Simulation summary

formula	symmetry	method	remark	ΔH$_{mix}$ from the Fm$\bar{3}$m end members Ag and Pd [meV atom⁻¹]
Ag-Pd compound AgPd$_{3}$	Pm$\bar{3}$m, No. 221	DFT-LDA	doubtful	-13.68
L10 AgPd	P4/mmm, No. 123	EAM (force field)	-	76.51